Computed values

Crystal; Symmetry; Case; Theory; Remark; Result
hydroxylated m-ZrO2(-111), bridging OH coverage 4.5 nm⁻²; -; reaction Ru(EtCp)(NC4H4) → Ru(NC4H4)* + EtCp* (Ru(EtCp)(NC4H4) = (ethylcyclopentadienyl)(pyrrolyl)ruthenium), in-plane cell area 1.33 nm², pressure of the gas 10 Pa; transition-state theory on HSE06-D3(BJ)//r2SCAN+rVV10; "r2SCAN+rVV10 missed its lab check on sticking probabilities; with estimated vibrations"; log10(k/s⁻¹) from the adsorbed state at 250 °C -14.6
Hf0.5Zr0.5O2:Ge (polar orthorhombic, Pca2_1) with Ge on 6.25% of cation sites and 1.56% of O sites vacant, the vacancies uncompensated; -; stress-free, Hf15Zr15Ge2O63 SQS supercell, one configuration; HSE06 on r2SCAN+rVV10 geometries; not checked against measurements; theoretical bandgap (counting any defect levels) 3.8 eV
reaction CCC* → C2* + C* on Si-terminated TiSi(210) (axes b < c < a); -; -; rev-vdW-DF2; "this method missed its lab check; the surface itself rearranges"; ETS − EIS, with the adsorbed reactant as initial state 2.01 eV
La3Os; #62; r2SCAN cell and atomic positions, with b > a > c; r2SCAN + SOC + Boltzmann transport with a constant mean free path; the same calculation in r2SCAN missed its lab check; "apparent carrier concentration from the magnitude of the mean Hall coefficient at 295 K 1.01 ×10²² cm⁻³; carrier Hall mobility normalised to a mean free path of 1 nm at 295 K 1.33 cm² V⁻¹ s⁻¹"
Ru; #194; substitutional Se on the Ru site at the maximum of the generalized stacking fault energy (GSFE) curve for 1/3[-12-10] slip on the (10-10) plane; r2SCAN meta-GGA; -; "net atomic charge of Se from Bader analysis, site nearest the fault plane -0.32 e; distance between selenium and its closest atom, for Se on the site nearest the fault plane 2.536 Å; Bader charge on Se in the bulk-like region far from the fault -0.34 e; dNN(Se) far from the fault 2.672 Å; ΔV_rel at a site remote from the fault plane 2.7 Å3"
reaction Ir(CH2CHCHCH2)(Cp)* + H* → Ir(CH2CHCHCH2)* + CpH* on Ir(111); -; -; optB88-vdW//rev-vdW-DF2; this method puts whole depositions too far uphill; reaction energy at infinite separation of the adsorbed species -2.57 eV
α-cristobalite SiO2(101) (4.9 single silanols nm⁻²) following replacement of 0.6 OH nm⁻² by F; -; reaction OH(surface) + 1/2 F2(g) → F(surface) + 1/2 O2(g) + 1/2 H2(g), 1.63 nm² surface cell; r2SCAN+rVV10; not checked against measurements; average ΔE of reaction over the coverage range from zero to the present coverage -0.68 eV
SiH3N(CH3)2 on CsCl-type RuSi(110) terminated by both Ru and Si; -; -; rev-vdW-DF2; this method missed its lab check on binding energies; "ΔG of adsorption at 200 °C and a pressure of 10 Pa, harmonic adsorbate model -0.66 eV; ΔG of adsorption at 300 °C and a pressure of 10 Pa, harmonic adsorbate model -0.36 eV; ΔG of adsorption at 400 °C and a pressure of 10 Pa, harmonic adsorbate model -0.07 eV"
clean CoSi2(111) surface with Si–Co–Si trilayer termination; -; "C atom (in C3H5O; bonded to O and C, and to Co of the surface) of reacted EtCOOH (split into C3H5O (on Co and Si) and OH (on Si)), areal coverage of 0.91 per square nanometer"; r2SCAN+rVV10; other products may be lower; "d_C-O 1.32 Å; C-C bond distance 1.50 Å; C(adsorbate)-Co(surface) bond distance 1.87 Å; height h above the top non-H atom of the adsorbate-free slab 1.4 Å"
the gas-phase reaction Rh(dmap)3 + H2 → RhH(dmap)2 + Hdmap; -; dmap: 1-dimethylamino-2-propoxo; r2SCAN-D4//PBE0-D3(BJ); "not checked against measurements; oxidative addition wasn't searched"; ΔH^‡ at 298 K for one step, referenced to isolated reactants 62.2 kJ/mol
γ-InSe; R3m; C on Se's site, on the 3a site with 3 In neighbours at a mean 2.65 Å; DD-RSH-CAM; -; "(-1/0) thermodynamic transition level above the valence band edge 0.36 eV; (-1/0) thermodynamic transition level below the conduction band edge 1.09 eV"
monolayer of MoS2, then modified (added O: 0.7 per nm²); -; recoil ejection of SO from the surface, entire SO fragment knocked perpendicularly away from the surface, initially held by 3 S–Mo bonds with its S atom 1.47 Å lower than the highest atom, lateral cell area 1.40 nm², 0 K; r2SCAN meta-GGA; not checked against measurements; energy to remove a neutral SO fragment to infinity without any relaxation 3.63 eV
β-Si3N4(0001) functionalized with NH2 at 6.0/nm² and NH at 6.0/nm²; -; "band of the antisymmetric N-H stretch of hydrogen-bonded NH2 bonded to Si (the lower in wavenumber of 2 such; 3 modes per cell) at the reacting site after the step N-MoF5* + NH3 → N-MoF4(NH2)* + HF (earlier: MoF6 binds at N-H and loses F as HF; one surface proton had also moved), cell area 1.5 nm²"; DFT (PBEsol); the product may have lower forms; average length of the stretching bonds 1.025 Å
free-standing (01-11) film of 6 cation layers cut from hexagonal (P-3m1) La2O3; -; Miller indices referred to a 3.9 × 3.9 × 6.1 Å cell, clean surface; r2SCAN+rVV10; not checked against measurements; "mean effective coordination number CN_eff for cation plane 1 from the top surface and its counterpart from the bottom surface 5.0; mean effective coordination number CN_eff for cation plane 2 from the top surface and its counterpart from the bottom surface 6.0; mean effective coordination number CN_eff for cation plane 3 from the top surface and its counterpart from the bottom surface 5.9"
amorphous HfO2 with 6.7 OH per nm²; -; "reaction Ru(tmm)(CO)3 → Ru(tmm)(CO)2* + CO (Ru(tmm)(CO)3 = tricarbonyl(trimethylenemethane)ruthenium) at a full inhibitor layer of butylphosphonic acid (bound by BuPO3H2 + OH* → PC4H10O3* + H2O; 3.3 per nm²), 1.19 nm² cell"; HSE06-D3(BJ)//r2SCAN+rVV10; "not checked against measurements; a higher saddle may lie on the way; an unconfirmed saddle; one patch of a glass that a learned potential made"; "saddle-point energy relative to the isolated reactants 2.78 eV; activation barrier relative to the adsorbed state 3.39 eV; transition-state destabilization by the inhibitor (positive if raised), inhibited minus uninhibited surface at their respective best sites 2.07 eV"
tetragonal (P42/nmc) ZrO2 with Er on 6.25% of the cation sites and compensating vacancies on 1.56% of the O sites; -; stress-free, one quasi-random Zr30Er2O63 cell; DFT (PBEsol); not checked against measurements; "smallest pseudocubic lattice constant 5.083 Å; middle pseudocubic lattice parameter 5.089 Å; longest edge of the pseudocubic cell 5.159 Å"
AlOF in the amorphous phase; -; top Al atom (originally bonded to 4 F and 2 O) carrying 2 C2H5 (the surface has 2 F fewer), after surface restructuring, in a cell of 1.39 nm²; r2SCAN+rVV10; "a state may be metastable; one site of one small amorphous model"; "Bader partial charge on the aluminum atom 2.50 e; net Bader charge of all ligands -1.52 e; Δz of the Al atom (positive outward) 0.10 Å; shortest Al–surface bond length 1.82 Å; number of remaining Al–surface bonds 3"
amorphous In-Ga-Zn-O (In:Ga:Zn = 4:2:3); -; "O atom (bonded to 1 In and 3 Zn; 3.05 Å from the defect) at an O vacancy holding one H (charge -1; as H on metal; the missing O was bonded to 1 In, 1 Ga and 2 Zn; nearest metals Ga at 1.7 Å, Zn at 2.1 Å, In at 2.5 Å, Zn at 2.9 Å and Zn at 3.5 Å)"; r2SCAN meta-GGA; "not checked against measurements; a learned potential made the glass; it may ionize in a larger cell; metals trap two of the electrons, and in HSE06 such forms are almost never as stable as charge +1; without the cell's charged background, about 0.2 eV higher per unit of positive charge; with the core hole its sign may differ"; "initial-state O 1s core-level binding energy shift relative to the O average in the defect-free film -0.15 eV; change in the atom's initial-state O 1s binding energy on introducing the defect 0.25 eV"
one Ag atom on a freestanding ML h-BN membrane with a double-vacancy (DV) defect; -; saddle-point geometry for through-sheet diffusion; r2SCAN+rVV10; -; "absolute out-of-plane displacement from the sheet mid-plane 0.00 Å; QTAIM charge of Ag 0.21 e; Hirshfeld-partitioned spin magnetization on Ag 0.14 μ_B; total magnetisation 1 μ_B; minimum Ag–N separation 2.03 Å; minimum Ag–B separation 2.04 Å"
amorphous In-Ga-Zn-O (In:Ga:Zn = 2:1:2); -; O atom (neighbours Zn at 1.98 Å (which has 4 O), Zn at 2.03 Å (4 O), In at 2.18 Å (6 O), In at 2.23 Å (6 O)), defect-free, melt-quenched sample 2, broadened by 1 eV, energy scale aligned to the experimental peak of ZnO; r2SCAN with a full core hole; "such values missed their lab check; a learned potential made the glass"; "O K-edge onset energy (σ = 0.25 Mb) 531.83 eV; normalized first moment of the O K-edge XAS spectrum over 528–548 eV 538.37 eV; X-ray absorption peak energy Ep (O K edge, 1st of 2 peaks) 533.9 eV; energy of the 2nd of 2 maxima in the oxygen K-edge X-ray absorption spectrum 537.1 eV"
Si(111):H with one H per top Si; -; "etch step Cl2(g) → Cl (on a further Si) + Cl (on a further Si), with the surface's Si-Si and Si-Si and Si-H parted (the first reaction of Cl2 near the Si-Si back bond of (*Si)2SiCl2; once the site has reacted with 1 HCl), 1.15 nm² surface cell"; HSE06-D3(BJ)//r2SCAN+rVV10; not checked against measurements; "initial-state adsorption energy E_ads (negative values indicate binding) -0.27 eV; reaction energy from the separated reactants to the product -0.97 eV"
gas-phase ion-pair dissociation e⁻ + SnClBr3 → SnBr3⁺ + Cl⁻ + e⁻; -; -; ωB97M-V//ωB97X-D3(BJ); not checked against measurements; thermochemical threshold at 0 K 8.16 eV
ligand-exchange reaction MoF6 + Al(N(CH3)2)3 → Mo(N(CH3)2)F5 + Al(N(CH3)2)2F in the gas phase; -; -; r2SCAN-D4//ωB97X-D3(BJ); not checked against measurements; enthalpy of the singlet transition state for step 2 of 2 relative to the separated reactants at 298 K -133.1 kJ/mol
solid Ti(C14H25N2)2(NMe2)2 (C14H25N2 has SMILES CC(=NC1CCCCC1)[N-]C1CCCCC1); -; P21 molecular crystal, primitive cell of 2 formula units; r2SCAN-D4//rev-vdW-DF2; the same calculation in rev-vdW-DF2 missed its lab check on differences between like compounds; "E_sub (no ZPE or thermal corrections) 146.0 kJ/mol; subl. enthalpy (298 K, ΔE_static − 2RT approximation) 141.0 kJ/mol; D4 dispersion correction to the static sublimation energy 110.4 kJ/mol"
gas-phase reaction Zr(NMe2)3(NiPr2) → ZrH(NMe2)3 + iPrN=CMe2; -; -; PBE0-D3(BJ); not checked against measurements; "reaction enthalpy ΔHr at T = 298 K 174.9 kJ/mol; reaction entropy at 298 K and 1 bar 198 J/(mol K)"
amorphous In-Ga-Zn-O (In:Ga:Zn = 1:1:2); -; O atom (bonded to 1 In, 1 Ga and 1 Zn at 1.81 to 2.05 Å), pristine structure from quench run 6; LAK on r2SCAN geometries; "such values missed their lab check; a learned potential made the glass"; ¹⁷O QCC (C_Q) 4.36 MHz
substrate-free Hf0.5Zr0.5O2 film with a thickness of 8 cation layers, cut parallel to the (100) plane of the polar Pca21 crystal; -; 2 H2O adsorbed for every 26 Å² of each face, alternately stacked Hf and Zr planes, polar direction parallel to c; r2SCAN+rVV10; not checked against measurements; expansion (+) or contraction (−) of the 7–8 cation layer spacing relative to bulk (numbering starts at the face the polarization points toward) 0.9 %
γ-TiAl(110) (Al termination) with a CN adlayer; -; surface cell area 1.37 nm²; optB88-vdW//rev-vdW-DF2; not checked against measurements; "adsorbate formation energy, averaged over all adsorbates at 0.7/nm², with respect to CH4(g), NH3(g) and H2(g) 1.20 eV; adsorbate formation energy, averaged over all adsorbates at 2.9/nm², with respect to CH4(g), NH3(g) and H2(g) 1.09 eV"
Pca2₁ HfO2 with 6.25% In on cation sites, compensated by vacancies on 1.56% of O sites; -; (111) film, biaxial strain ε = -2%, one quasi-random cation arrangement in a Hf30In2O63 cell; DFT (PBEsol); not checked against measurements; "mean static k value at fixed strain 21.1; static dielectric constant normal to the film at fixed strain 22.6; average high-frequency dielectric constant ε∞ 5.11; clamped static relative permittivity along a (long axis) 18.7; clamped static relative permittivity along b 22.5; εcc(0) at fixed strain, c being the polar axis 22.1"
Hf0.5Zr0.5O2 in the orthorhombic Pbcn structure with 12.5% Al and 12.5% Nb substitution on the cation sublattice; -; stress-free, Hf12Zr12Al4Nb4O64 SQS supercell, one configuration; HSE06 on r2SCAN+rVV10 geometries; not checked against measurements; ΔE vs. Pca2_1 -31.5 meV per formula unit
GaP; #186; IDB* inversion domain boundary on (11-20), periodic images 29 Å apart; HSE06 on r2SCAN geometries; "not checked against measurements; a shift away from the gap comes only from the repetition"; "theoretical band-gap shrinkage -0.004 eV; VBM shift relative to the perfect crystal -0.014 eV; E_CBM − E_CBM(perfect crystal) -0.010 eV"
the gas-phase reaction ZnMe(NiPr2) → ZnHMe + iPrN=CMe2; -; -; ωB97M-V//PBE0-D3(BJ); not checked against measurements; "single-step enthalpy barrier at 298 K 163.8 kJ/mol; one-step Gibbs energy of the transition state relative to the reactants at 298 K and 1 bar 167 kJ/mol; one-step Gibbs energy of the transition state relative to the reactants at 500 K and 1 bar 167 kJ/mol; one-step Gibbs energy of the transition state relative to the reactants at 700 K and 1 bar 168 kJ/mol"